| Crystal | System | Theory | Remark | Initial-state O 1s binding-energy shift (relative to its element's mean in the defect-free film) [eV] | Initial-state O 1s binding-energy shift (relative to the same atom without the defect) [eV] |
|---|---|---|---|---|---|
| In-Ga-Zn oxide (amorphous, 3:1:2 metal atomic ratio) | O atom (bonded to 1 In and 2 Ga; 2.30 Å from the defect) at interstitial H (charge -1; as a hydroxyl; nearest metals Zn at 2.4 Å, Zn at 2.5 Å, Ga at 2.9 Å, Ga at 3.2 Å and In at 3.3 Å) | r²SCAN | not checked against measurements; a learned potential made the glass; it may ionize in a larger cell; metals trap two of the electrons, and in HSE06 such forms are almost never as stable as charge +1; includes a lasting rearrangement of the glass; without the cell's charged background, about 0.2 eV higher per unit of positive charge; with the core hole its sign may differ | -0.24 | -0.35 |